Computed values

Nb₃Ta₂HfN₆ (Pm), neutral missing N atom (VN) (next to 3 Nb and 3 Ta), 24-atom cell
functional: DFT (PBEsol)
density of states within about 0.4 eV of the Fermi energy: 0.324 states/eV per atom